Relaxed structures from a DFT study of the aqueous cleavage of the Si-H bond of Si(SiH3)2(OH)-H (a cluster model of silicon) by HF2⁻ with NH4⁺; 3 further explicit waters, its parts already together

They can include metastable forms and fragments. Learned potentials proposed many of the starting structures.

The reactants' complex (2 F, 19 H, 1 N, 4 O and 3 Si atoms, singlet), relaxed in B3LYP-D4 in a continuum of water:
29
pbc="F F F"
O -1.898 -0.417 0.149
Si -1.99 -0.387 -1.517
Si -2.561 1.762 -2.292
Si 0.05 -1.075 -2.47
H -3.053 -1.353 -1.908
F 2.571 1.191 1.418
F 1.241 2.46 0.017
N 2.581 -1.421 0.743
O 0.584 0.358 3.11
O -0.081 -1.921 1.542
O -1.067 1.768 1.369
H -1.61 0.434 0.604
H -1.484 2.735 -1.97
H -2.736 1.726 -3.769
H -3.827 2.242 -1.675
H -0.014 -0.992 -3.954
H 1.156 -0.198 -1.996
H 0.383 -2.475 -2.091
H 1.867 1.885 0.646
H 2.809 -1.606 -0.239
H 1.603 -1.726 0.952
H 2.658 -0.393 0.946
H 3.236 -1.94 1.338
H 1.367 0.666 2.602
H 0.363 -0.508 2.706
H -0.43 -2.782 1.817
H -0.793 -1.49 1.009
H -0.574 1.334 2.107
H -0.349 2.123 0.804

The products' complex (2 F, 19 H, 1 N, 4 O and 3 Si atoms, singlet), relaxed in B3LYP-D4 in a continuum of water:
29
pbc="F F F"
O -0.702 -1.239 -0.026
Si -0.311 -0.774 -1.541
Si 1.98 -1.085 -2.01
Si -1.826 -1.776 -3.038
H 2.304 2.702 -2.036
F -0.583 0.852 -1.664
F 0.996 -1.211 1.776
N -2.078 0.593 1.797
O 1.932 1.203 1.482
O -0.539 -0.666 3.816
O -0.33 2.544 0.732
H 0.011 -1.243 0.717
H 2.286 -2.54 -1.987
H 2.296 -0.553 -3.362
H 2.832 -0.396 -1.007
H -1.615 -1.257 -4.415
H -1.615 -3.247 -3.044
H -3.224 -1.489 -2.62
H 1.62 0.262 1.585
H -1.989 -0.133 1.067
H -1.53 1.424 1.473
H -1.642 0.216 2.669
H -3.06 0.836 1.952
H 2.539 1.184 0.727
H 2.125 2.39 -1.365
H -0.061 -0.072 4.413
H 0.113 -0.902 3.1
H 0.515 2.101 1.005
H -0.442 2.274 -0.195

An intermediate (2 F, 19 H, 1 N, 4 O and 3 Si atoms, singlet), relaxed in B3LYP-D4 in a continuum of water:
29
pbc="F F F"
O -1.785 -0.49 -0.786
Si -0.987 0.277 0.775
Si -0.033 1.968 -0.552
Si -3.048 0.681 1.835
H -0.3 -1.029 0.932
F -0.153 0.871 2.283
F -2.791 -2.663 -0.487
N 0.192 -1.478 -2.502
O 2.513 1.07 2.382
O 3.486 0.187 -0.012
O 2.124 -2.107 -0.585
H -2.427 0.073 -1.248
H 0.684 3.022 0.216
H 0.934 1.397 -1.534
H -1.094 2.643 -1.356
H -4.217 0.566 0.918
H -3.083 2.047 2.432
H -3.271 -0.28 2.954
H -2.378 -1.736 -0.615
H -0.107 -2.311 -3.02
H 0.961 -1.731 -1.83
H 0.53 -0.774 -3.166
H -0.613 -1.09 -1.952
H 2.721 2.001 2.553
H 1.529 1.024 2.378
H 3.13 0.555 0.837
H 3.284 0.857 -0.682
H 1.582 -2.281 0.2
H 2.616 -1.272 -0.367

An intermediate (2 F, 19 H, 1 N, 4 O and 3 Si atoms, singlet), relaxed in B3LYP-D4 in a continuum of water:
29
pbc="F F F"
O 1.679 -0.347 -0.276
Si 1.539 1.86 0.566
Si -0.437 1.903 -0.7
Si 3.551 1.909 -0.633
H 1.516 1.038 1.797
F 1.512 3.393 1.282
F 0.498 -2.018 1.292
N -1.477 -0.711 2.36
O -3.329 -1.117 0.173
O 0.424 -1.334 -2.55
O -1.104 -2.662 -0.712
H 1.317 -0.596 -1.158
H -1.153 3.2 -0.547
H -0.126 1.727 -2.144
H -1.367 0.816 -0.299
H 4.136 3.28 -0.676
H 4.566 1.007 -0.023
H 3.327 1.472 -2.037
H 1.247 -0.988 0.361
H -1.783 -1.121 3.248
H -1.245 0.275 2.514
H -2.244 -0.781 1.663
H -0.625 -1.236 1.979
H -3.476 -0.313 -0.35
H -4.207 -1.516 0.28
H -0.215 -1.816 -1.962
H -0.11 -0.671 -3.014
H -1.918 -2.167 -0.486
H -0.496 -2.487 0.053
